Simulation summary

[HSE06-D3(BJ)//r2SCAN+rVV10] bare GaP (110) surface, reaction SiH4(g) → SiH3* + H* (dissociative adsorption; SiH3 goes to the P atom and H to the Ga atom) at two bonded surface atoms (bare Ga and bare P), simulation cell of area 1.25 nm² (remark: not checked against measurements): binding energy of the reactant to the surface (negative if bound) = -0.49 eV, relative energy of the product (non-interacting reactants taken as zero) = -1.08 eV
[DD-PBE0] amorphous indium gallium oxide (In:Ga = 1:5 in atomic ratio) with interstitial fluorine, fluoride site at q = -1, bond lengths F–Ga 1.99 Å and F–In 2.20 Å, E_F at the CBM, referenced to ½F2 (remark: a learned potential made the glass; not checked against measurements; one site in one model): energy of formation for charge state -1 = -4.16 eV
[optB88-vdW//rev-vdW-DF2] CH2CHO* → CH2CO* + H* on Cu(111) (remark: not checked against measurements): surface reaction energy ΔE, each adsorbate in its own cell = 0.73 eV
[PBE0-D3(BJ)//ωB97X-D3(BJ)] gas-phase dissociative electron attachment e⁻ + GeMe2(NH2) → GeMe(NH2)⁻ + CH3 (remark: not checked against measurements): thermochemical threshold at 0 K = 1.53 eV
[r2SCAN + T-matrix and Boltzmann transport] zinc monoxide, Ge-on-Zn substitution (Ge_Zn), defect charge +2, conc. 1E20 cm-3, w/o free-carrier scattering, directional avg. (remark: this method missed its lab check on dopants that give free carriers; the defect's scattering is probably a little low): lattice thermal conductivity at 300 K with defect scattering from force-constant changes only = 37.2 W m⁻¹ K⁻¹
[transition-state theory on optB88-vdW//r2SCAN+rVV10] W (110), bare, HfCl4 adsorbed on a full inhibitor layer of methanesulfonic acid (bound by MeSO3H → CH3SO3* + ½ H2; 6.1 per nm²), less one molecule per cell,, supercell area of 1.48 nm² (remark: not checked against measurements; with estimated vibrations): k_B T² d ln k_des/dT for molecular desorption at 250 °C = 1.19 eV, log10 of the rate constant for non-dissociative desorption in s⁻¹ at 150 °C = 3.6, log10 of the rate constant for non-dissociative desorption in s⁻¹ at 250 °C = 6.4, log10 of the rate constant for non-dissociative desorption in s⁻¹ at 350 °C = 8.2
[rev-vdW-DF2] the reaction Ru(tmm)(CO)3* → Ru(CH2C(CH)CH2)(CO)3* + H* on Ru(0001) precovered with 3.8 NH per nm², 1.59 nm² cell, tmm: trimethylenemethane (remark: this method missed its lab check on clean surfaces' barriers): E_a,app (from the gas-phase reactant) = -2.50 eV, transition-state energy relative to that on the clean surface, both referenced to the gas phase = 0.54 eV
[DD-r2SCAN] ordered Hf0.5Zr0.5O2 [Pc], Ta-on-Hf substitution (Ta_Hf), ordered alloy, lowest-energy configuration for each charge state (remark: the supercell may bias an open shell's anisotropy; not checked against measurements): P_min (q = 0), lowest principal value of the elastic dipole tensor P_ij (P > 0 for expansion) = -2.9 eV, P_2 (q = 0), elastic dipole tensor eigenvalue with P_1 ≤ P_2 ≤ P_3 (positive for expansion) = -2.1 eV, highest principal component of the elastic dipole tensor, P_max (charge state 0, positive for expansion of the host) = -0.9 eV
[r2SCAN+rVV10] 4H-SiC(0001) (rest of the surface covered with H), reaction CH3* + H* → CH4(g) (recombinative desorption) at two neighbouring top atoms (Si-CH3 and Si-H), simulation cell of area 0.98 nm²: change in outward dipole moment per cell from the initial surface to the transition state = 0.13 e Å, change in slab dipole per cell along the outward normal from before to after the step, once any volatile product has left = -0.12 e Å
[RPBE//rev-vdW-DF2] Cl atom transfer from adsorbed Al(CH3)2Cl2 to the Al-terminated RuAl(100) surface, leaving Al(CH3)2Cl* (remark: the top lies below the separated reactants or products): reaction barrier measured from the adsorbed reactant = -0.08 eV
[HSE06 on r2SCAN+rVV10 geometries] slab model of the orthorhombic Pbcn HfO2 (010) surface (free-standing, 6 cation layers), indices defined for lattice constants 4.9, 5.7, 5.2 Å, nothing adsorbed (remark: this method missed its lab check; the k-mesh can miss a band edge): ionisation potential from the bulk valence band maximum averaged over the two faces = 8.55 eV
[optB88-vdW//r2SCAN+rVV10] amorphous Al2O3 with 7.2 OH per nm², reaction O-H* + AlMe3 → O-AlMe2* + CH4 (AlMe3 = trimethylaluminium) at a full inhibitor layer of bis(dimethylamino)dimethylsilane (bound by SiMe2(NMe2)2 + H* → SiC4H12N* + C2H7N; 1.8 per nm²), less one molecule per cell,, 1.11 nm² cell (remark: not checked against measurements; one patch of a glass that a learned potential made; the slab has a lower form): saddle-point energy relative to the isolated reactants = -0.95 eV, reaction barrier from the adsorbed state = 0.80 eV, E_TS(inhibited) − E_TS(uninhibited), each at its best site = 0.53 eV, reaction energy to the adsorbed products, relative to the separated reactants = -3.01 eV, net reaction energy with reactants and products at infinite separation = -2.67 eV
[ωB97M-V/C-PCM//B3LYP-D4] aqueous Si-N bond scission in Si(NH2)3-NHSiH3 (a cluster representing silicon nitride) by H3PO4 in the presence of H3O⁺, associative mechanism, 3 additional explicit waters, preformed etchant complex at 1 mol/L (remark: this method missed its lab check): relative Gibbs energy of the pre-reactive complex (25 °C, separated reactants as zero) = -42.4 kJ/mol, G_rel of the 1st TS (forming Si–O bond, 25 °C, zero at separated reactants) = -35.1 kJ/mol, Gibbs free energy of the first intermediate (adduct) relative to the separated reactants at 25 °C = -110.6 kJ/mol, Gibbs free energy of the second transition state (H transfer) relative to the separated reactants at 25 °C = -79.5 kJ/mol, relative free energy at 25 °C of the adduct formed as the second intermediate, with the sum of the isolated reactants set to zero = -97.4 kJ/mol, G_rel of the 3rd TS (Si-O bond-forming step, T = 25 °C, zero at separated reactants) = -78.0 kJ/mol
[r2SCAN+rVV10] α-cristobalite SiO2(101) with 4.9 single Si-OH groups per nm², reaction O-Sn(NMe2)3* + H → O-Sn(NMe2)2* + HNMe2 (ligand's removal by a hydrogen atom; following O-H* + Sn(NMe2)4 → O-Sn(NMe2)3* + HNMe2; the grafted Sn is bonded to one O of the surface), surface supercell of 1.63 nm² (remark: not checked against measurements): net reaction energy including product desorption, from separated reactants to separated products = -1.80 eV, E_rxn at the most stable site found (separated products vs. separated reactants) = -1.98 eV, ΔE_rxn from the separated reactants to the adsorbed products, prior to desorption = -2.71 eV, desorption energy of the gaseous product = 0.92 eV
[r2SCAN with semicore states] amorphous In-Ga-Zn oxide (In:Ga:Zn = 3:1:1), O atom (bonded to 3 In and 1 Zn at 1.99 to 2.33 Å), defect-free, quenched sample 3 (remark: such values missed their lab check; a learned potential made the glass): C_Q(¹⁷O) = -3.01 MHz
[ωB97X-D3(BJ)] gaseous TiCl3(NHMe)⁻, doublet, anion of: trichloro(methylamido)titanium: center-to-ligand Ti-Cl separation = 2.318 angstrom, interatomic distance d(Ti-N) = 1.901 angstrom, smallest ∠(Cl–Ti–Cl) = 110 deg, maximum Cl–Ti–Cl valence angle = 113 deg, minimum Cl-Ti-N angle = 106 deg, widest Cl–Ti–N angle = 108 deg
[B2GP-PLYP-D3(BJ)//ωB97X-D3(BJ)] the gas-phase dissociation MgCl(SMe) → Mg(SMe) + Cl (remark: not checked against measurements): energy required to break the bond at T = 0 K = 4.69 eV
[r2SCAN + Boltzmann transport] C1-structure NiSi2(111) with Si termination and one N adatom per simulation cell, cleaved so that the top layer lies 0.78 Å above the next layer, (Ni), surface cell of 151 Å² (remark: this method missed its lab check on pure metals): diffusivity of surface scattering, 1 - p (0 if perfectly specular) = 0.544, (ρ − ρ_bulk)·d per surface of a thick film = 16.48 μΩ cm nm, diffuse scattering cross-section per defect, σ_diff = 7.3 Å², defect contribution to resistivity times film thickness, relative to the clean surface and normalized to 1 defect/nm² = 2.21 μΩ cm nm
[r2SCAN+rVV10] aniline adsorbed on bare AlN(10-10), adsorbed without dissociation, 1.08/nm²: E_def(surface) = 0.22 eV, distortion energy of the adsorbate, E_dist,ads = 0.10 eV, ΔE_int of the deformed adsorbate and slab = -2.64 eV, non-local van der Waals contribution to the adsorption energy = -0.46 eV
[HSE06] N on O's site in amorphous In-Ga-Zn oxide (In:Ga:Zn = 5:1:6), at an O site originally bonded to Zn at 1.94 Å, Zn at 1.97 Å, Zn at 2.03 Å, In at 2.10 Å (remark: a learned potential made the glass; not checked against measurements, and a related check on crystals missed; a single hole may be bound too weakly; one site in one model): defect correlation energy U_eff = -0.05 eV
[rev-vdW-DF2] H2* + I* → HI* + H* on an Al-terminated Al3Ti(110) slab (remark: not checked against measurements): surface reaction energy ΔE, each adsorbate in its own cell = 1.19 eV
[ωB97M-V//ωB97X-D3(BJ)] gas-phase oxidative addition Ir(acac)(cod) + HCl → IrH(acac)(cod)Cl, acac: acetylacetonate, cod: 1,5-cyclooctadiene (remark: this method missed its lab check on activation energies): activation enthalpy ΔH‡ at 298 K for the singlet pathway from isolated reactants = 34.0 kJ/mol
[transition-state theory on ωB97M-V//PBE0-D3(BJ)] gas-phase reaction TaI5 + H2 → TaHI4 + HI (remark: not checked against measurements): log10 of the reaction frequency per molecule (s⁻¹) in 100 Pa of co-reactant at 200 °C = -5.9, log10 of the reaction frequency per molecule (s⁻¹) in 100 Pa of co-reactant at 300 °C = -4.3, log10 of the reaction frequency per molecule (s⁻¹) in 100 Pa of co-reactant at 400 °C = -3.1
[HSE06] Co on W's site beside an adatom of H in free-standing monolayer 2H-WS2 (remark: the spin is unsure; may be a broken-symmetry spin state; such sites, shapes and spins missed their lab check): total spin magnetization for charge state 0 = 0.0 μB